Pr4C2Cl5 [Immm]; DFT-r2SCAN; atomic volume: 24.4 Å3/atom
CaAl2S4 [Fddd]; DFT-r2SCAN; atomic volume: 21.9 Å3/atom
ZnHgSe2 [Cm, #8]; r²SCAN+rVV10; atomic volume: 25.4 Å3/atom
CaGeWO6 [P-31c, #163]; DFT-r2SCAN; atomic volume: 12.3 Å3/atom